HSE06-D3(BJ)//r2SCAN+rVV10 predicts that the ligand transfer F* + GeCl4 → Cl* + GeFCl3, which hands Cl to a top Ga atom (originally bonded to 3 F and 2 O) on fluorinated β-Ga2O3(010), with 11.6 F per nm² (1.37 nm² cell) (remark: r2SCAN+rVV10 missed its lab check on barriers; the surface is metastable, as it has a lower form) has an E$_{a}$ from the adsorbed state of 0.49 eV, a transition state energy with respect to the separated reactants of -0.30 eV and a reverse activation energy from the adsorbed products of 0.29 eV.
RPBE//r2SCAN+rVV10 gives the etch step (*O)2SiF2 + COF2(g) → (*O)SiF3 + *OCOF (COF2 breaking the Si-O back bond; once the site has reacted with 1 HF) on amorphous SiO2 with 4.1 OH per nm² (at the Si that starts bonded to F at 1.57, F at 1.58, O at 1.59 and O at 1.61 Å, whose 1.61 Å bond breaks, 1.45 nm² cell) (remark: r2SCAN+rVV10 missed its lab check on barriers; one patch of a glass that a learned potential made; one site of one small amorphous model; the surface is metastable, as it has a lower form) an E$_{a}$ (from the adsorbed state) of 2.32 eV, a TS energy relative to isolated reactants of 2.25 eV and a reverse barrier of 2.35 eV.
ωB97M-V//r2SCAN+rVV10 predicts that the reaction C6H13S* + H* → HexSH at a full inhibitor layer of hexanethiol (bound by HexSH + OH* → C6H13S* + H2O; 4.5 per nm²) on a-Al$_{2}$O$_{3}$ (7.2 OH/nm²) (A = 1.11 nm² per cell) (remark: r2SCAN+rVV10 missed its lab check on layers' densities and losses; one patch of a glass that a learned potential made; the slab has a lower form) has an activation energy barrier of 1.15 eV, a reaction energy ΔE, products in the adsorbed state of 0.28 eV, a ΔE$_{rxn}$ to the separated products of 1.90 eV and a product desorption energy of 1.62 eV.
rev-vdW-DF2//r2SCAN+rVV10 gives the reaction pyrrole → NC4H4* + H* (by N-H scission, opening one of the surface's Si-N bonds) on amorphous Si$_{3}$N$_{4}$ with 4.3×10¹⁴ cm⁻² NH$_{2}$ and 4.3×10¹⁴ cm⁻² NH (A = 1.16 nm² per cell) (remark: r2SCAN+rVV10 missed its lab check on barriers; a lower path may exist; its edge-sharing tetrahedra may be unusually reactive; one patch of a glass that a learned potential made; the slab has a lower form) an activation barrier relative to the adsorbed state of 1.48 eV and an E$_{TS}$ relative to the separated reactants of 0.76 eV.
RPBE//r2SCAN+rVV10 gives the reaction P(SiH3)3(g) → P(SiH3)2* + SiH3* (dissociative adsorption) at the two atoms of one dimer (bare Si and bare Si) on otherwise H-covered Si(001) with a (2×1) reconstruction (A = 2.36 nm² per surface cell) (remark: r2SCAN+rVV10 missed its lab check on barriers) an E$_{a}$ from the adsorbed state of 0.15 eV, an E$_{TS}$ relative to separated reactants of -0.10 eV and a reverse barrier of 1.30 eV.
ωB97M-V//r2SCAN+rVV10 with a CCSD(T) cluster correction gives the reaction Si3H8(g) + H* → Si2H5* + SiH4(g) (exchange with a surface group; the molecule's Si atom gives one of its own H atoms to the leaving group, and takes the surface's) at a surface Ge atom on H-covered Ge(111) (1.25 nm² cell) (remark: not checked against measurements) an E$_{a}$ from the adsorbed state of 1.78 eV, an E$_{TS}$ relative to separated reactants of 1.38 eV, a reverse activation energy from the adsorbed products of 2.20 eV and an effective energy barrier including the desorption step (largest climb from any state to any later state) of 1.78 eV.
r2SCAN+rVV10 predicts that the etch step (*Si)2Ge(OH)2 + H2O(g) + H2O(g) → (*Si)Ge(OH)3 + *SiH + H2O(g) (H2O breaking the Ge-Si back bond, with a second H2O as the proton's relay; once the site has reacted with 1 H2O) on (2×1)-reconstructed Si$_{0.5}$Ge$_{0.5}$(100) surface with each dimer atom terminated by one hydrogen atom (at the Ge atom initially bonded to two O (1.79, 1.81 Å) and two Si (2.40, 2.41 Å), 2.40 Å bond cleaved, 1.22 nm² surface cell) (remark: this method missed its lab check on barriers; one random arrangement of the alloy) has an E$_{a}$ (from the adsorbed state) of 2.25 eV, a TS energy relative to isolated reactants of 1.13 eV and a reverse activation energy relative to the adsorbed products of 1.61 eV.
ωB97M-V//r2SCAN+rVV10 gives the reaction O-Mg(C5H5)* + H2O → O-Mg(OH)* + CpH (co-reactant's ligand exchange; following O-H* + MgCp2 → O-Mg(C5H5)* + CpH; the grafted Mg is bonded to one O and two OH of the surface) on MgO(111) hydroxylated to 13.1 bridging OH per nm² (A = 0.91 nm² per surface cell) (remark: r2SCAN+rVV10 missed its lab check on barriers; a lower path may exist) an E$_{a}$ from the adsorbed state of 1.13 eV, an E$_{TS}$ relative to separated reactants of 0.43 eV, a reverse activation energy from the adsorbed products of 0.46 eV and an effective energy barrier including the desorption step (largest climb from any state to any later state) of 1.13 eV.
optB88-vdW//r2SCAN+rVV10 predicts that the reaction Hacac → acac* + H* (by O-H scission, with the H going to the surface's N; Hacac = acetylacetone (enol)) on clean (100)-oriented TiN surface (A = 1.16 nm² per cell) (remark: r2SCAN+rVV10 missed its lab check on barriers; a structure isn't fully relaxed) has an activation barrier relative to the adsorbed state of 0.86 eV and an E$_{TS}$ relative to the separated reactants of -1.09 eV.
rev-vdW-DF2//r2SCAN+rVV10 gives the reaction RuCp2 → C10H9Ru* + H* (by C-H scission; RuCp2 = bis(cyclopentadienyl)ruthenium) on clean Mo(110) surface (A = 1.12 nm² per cell) (remark: r2SCAN+rVV10 missed its lab check on barriers; crowded by its periodic images; the adsorbed molecule has a nearly broken bond) an activation barrier relative to the adsorbed state of 0.61 eV.
RPBE//r2SCAN+rVV10 predicts that the etch step (*C)3Si(OH) + HF(g) + H2O(g) → (*C)3SiF + H2O(g) + H2O(g) (HF replacing OH, with H2O as the proton's relay) on 4H-SiC(0001), with one OH on each top Si atom (0.98 nm² cell) (remark: r2SCAN+rVV10 missed its lab check on barriers; on the hexagonally stacked one of this polytype's two terraces) has an E$_{a}$ (from the adsorbed state) of 2.26 eV, a TS energy relative to isolated reactants of 1.88 eV and a reverse activation energy relative to the adsorbed products of 2.53 eV.
rev-vdW-DF2//r2SCAN+rVV10 predicts that the reaction Si2H6(g) → SiH3* + SiH3* (dissociative adsorption) at the two atoms of one dimer (bare As and bare As) on c(4×4)β reconstruction of clean GaAs(001) (site: central dimer of a block, cell area: 1.28 nm²) (remark: r2SCAN+rVV10 missed its lab check on barriers) has an E$_{a}$ from the adsorbed state of 1.71 eV, an E$_{TS}$ relative to separated reactants of 1.39 eV and a max(E$_{j}$ − E$_{i}$) over all states i and later states j of the reaction path of 1.71 eV.
HSE06-D3(BJ)//r2SCAN+rVV10 gives the reaction P (second layer) + Si (top layer) → P (top layer) + Si (second layer) (direct exchange between the top two layers; the two bonded atoms swap places directly, with no adatom or vacancy to help) on clean Si(001)-2x1 with its in-plane lattice constant changed by +1.5% (A = 2.44 nm² per surface cell) (remark: not checked against measurements; a bare dimer is flat rather than buckled in some state; a higher saddle may lie on the way; its electronic state is in doubt; on this stretched face a flat dimer may be lower) a reaction barrier of 1.61 eV, a reverse barrier of 2.31 eV and a max(E$_{j}$ − E$_{i}$) over all states i and later states j of the reaction path of 1.63 eV.
rev-vdW-DF2//r2SCAN+rVV10 predicts that the reaction O-H* + MoO2Cl2 → O-MoO2Cl* + HCl on OH-covered m-HfO$_{2}$($\bar{1}$11) (terminal hydroxyls: 2.3 nm⁻², bridging hydroxyls: 2.3 nm⁻²) (A = 1.31 nm² per cell) (remark: r2SCAN+rVV10 missed its lab check on barriers; a lower path may exist) has an activation barrier relative to the adsorbed state of 0.35 eV and an E$_{TS}$ relative to the separated reactants of -1.54 eV.
r2SCAN+rVV10 predicts that the reaction O-H* + HfCp(OMe)3 → O-Hf(C5H5)(OMe)2* + MeOH (HfCp(OMe)3 = (cyclopentadienyl)trimethoxohafnium) on hydroxylated m-ZrO$_{2}$($\bar{1}$11) with 4.5 bridging OH/nm² (A = 1.33 nm² per cell) (remark: this method missed its lab check on barriers; a lower path may exist; includes a rearrangement of the surface) has an activation barrier relative to the adsorbed state of 1.10 eV.
r2SCAN+rVV10 gives the etch step CCl4(g) → CCl3 (near the surface, with no covalent bond to it) + Cl (on 1 Co and 1 Si) (CCl4 breaking its C-Cl bond) on adsorbate-free CoSi$_{2}$(111) slab with a Si–Co–Si surface trilayer (surface area of 1.10 nm² per cell) (remark: not checked against measurements; the path was followed in a higher electronic state) an E$_{a}$ from the adsorbed state of 0.13 eV, a transition state energy with respect to the separated reactants of -0.28 eV, a reverse barrier of 0.73 eV and a largest cumulative energy rise between any state and a later one on the reaction pathway of 0.13 eV.
rev-vdW-DF2 on r2SCAN+rVV10 geometries predicts that the reaction Si-CH3 + H2O → Si-OH + CH4 of one molecule with one Si-CH3 bond in hydrogenated amorphous silicon carbonitride (SiCN:H) with 39% H (modelled as Si36N22C28H54) (at the bond with the lowest transition state found) (remark: barely checked against measurements; the glass is a bond-switching model; probably about 0.2 eV too low, to judge by coupled cluster on molecules) has a ΔE‡ relative to the molecule's lowest minimum beside the bond of 1.82 eV.
HSE06-D3(BJ)//r2SCAN+rVV10 predicts that the reaction N-H* + N-Hf(NH2)3* → (N)2Hf(NH2)2* + NH3 (condensation; following N-H* + HfCl4 → N-HfCl3* + HCl and then N-HfCl3* + NH3 → N-HfCl2(NH2)* + HCl and then N-HfCl2(NH2)* + NH3 → N-HfCl(NH2)2* + HCl and then N-HfCl(NH2)2* + NH3 → N-Hf(NH2)3* + HCl; the grafted Hf is bonded to one NH and one NH2 of the surface) on AlN(10-10), with one NH2 on each top Al and one H on each top N (0.93 nm² cell) (remark: not checked against measurements) has a reaction barrier of 0.46 eV, a reverse activation energy from the adsorbed products of 0.26 eV and an effective energy barrier including the desorption step (largest climb from any state to any later state) of 1.45 eV.
r2SCAN+rVV10 predicts that the reaction Si-O + H2O → Si-OH + H-O of one molecule with one Si-O bond in amorphous MgSiO$_{3}$ network (at a representative 1.62 Å Si–O bond, with the attacked Si coordinated by 4 O, and the leaving O by 1 Si and 2 Mg at 98° and 130° to that bond) (remark: barely checked against measurements; a learned potential made the glass; other bonds change too; probably about 0.2 eV too low, to judge by coupled cluster on molecules; the search is unsure in glasses with a metal; includes the molecule's move from another atom, where it may react more easily; the attacked bond doesn't fully break) has a ΔE‡ relative to the molecule's lowest minimum beside the bond of 2.78 eV.
HSE06-D3(BJ)//r2SCAN+rVV10 predicts that the reaction Al(CH3)3(g) → Al(CH3)2* + CH3* (dissociative adsorption; Al(CH3)2 goes to the N rest atom and CH3 to the Ga adatom) at an adatom and the nearest rest atom (bare Ga and bare N) on clean GaN(000$\bar{1}$)-(2×2) surface with Ga adatoms (A = 1.05 nm² per surface cell) (remark: r2SCAN+rVV10 missed its lab check on barriers; a barrierless path may exist) has an E$_{a}$ from the adsorbed state of 0.01 eV, an E$_{TS}$ relative to separated reactants of -3.16 eV and a reverse barrier of 1.04 eV.
RPBE//r2SCAN+rVV10 gives the etch step *IrBr + *Br → IrBr2(g) (the Ir is an adatom, and takes Br from the terrace) on Ir(111) with 3.9 Br per nm² on its terrace (1.02 nm² cell) (remark: not checked against measurements; its electronic state is in doubt) an activation energy E$_{a}$ of 0.01 eV and a reverse activation energy from the adsorbed products of 0.18 eV.
RPBE//r2SCAN+rVV10 predicts that the reaction SiMe3(NMe2) → C5H14NSi* + H* (by C-H scission; SiMe3(NMe2) = (dimethylamino)trimethylsilane) on Co(0001) slab carrying a complete H adlayer in the fcc hollows (A = 0.84 nm² per cell) (remark: r2SCAN+rVV10 missed its lab check on barriers) has an activation barrier relative to the adsorbed state of 2.17 eV and an E$_{TS}$ relative to the separated reactants of 2.54 eV.
r2SCAN+rVV10 predicts that the etch step *SnF + HF(g) → *SnF-F + H (on 1 O) (HF splitting its H-F bond) on fluorinated rutile SnO2(110), with 4.7 terminal F and 4.7 bridging F per nm² (simulation cell of 1.29 nm²) (remark: not checked against measurements; sensitive to the slab's thickness) has an E$_{a}$ (from the adsorbed state) of 1.58 eV, a TS energy relative to isolated reactants of 1.09 eV and a reverse barrier of 0.10 eV.
rev-vdW-DF2//r2SCAN+rVV10 predicts that the reaction Sn (adatom) + Si (top layer) → Sn (top layer) + Si (adatom) (an adatom's exchange into the top layer) on clean Si(001)-(2×1) (A = 2.36 nm² per surface cell) (remark: not checked against measurements; a bare dimer is flat rather than buckled in some state; a structure isn't fully relaxed; its electronic state is in doubt) has a reaction barrier of 1.21 eV, a reverse barrier of 0.98 eV and a max(E$_{j}$ − E$_{i}$) over all states i and later states j of the reaction path of 1.21 eV.